DFT results

With PET-MAD-S 1.6 (machine-learned potential), we obtain for CsF6Tc in R-3m, #166 an atomic volume of 18.2 Å³ per atom.
Calculations on Ga2HfZn2 in Cmcm, #63 with r²SCAN yield an atomic volume of 16.0 Å³ per atom.
With GGA-PBEsol, we obtain for Al5Co2Ti in P2/m, #10 an atomic volume of 13.6 Å³ per atom.
Calculations on Nb2PdS4Se2 in C2/m, #12 with r2SCAN+D3(BJ) yield an atomic volume of 20.1 Å³ per atom.
Calculations on Ag3Cs3P2 in R-3m, #166 with PET-OMat-S+D3(BJ) (machine-learned potential) yield an atomic volume of 31.1 Å³ per atom.
With GGA-PBEsol, we obtain for Hf2S in P6_3/mmc, #194 an atomic volume of 18.9 Å³ per atom.
With GGA-PBEsol, we obtain for FeS4W3 in P-1, #2 an atomic volume of 16.1 Å³ per atom.
With PET-OMAD-S (machine-learned potential), we obtain for Mg4Rh2IrAu in C2/m an atomic volume of 15.0 Å³ per atom.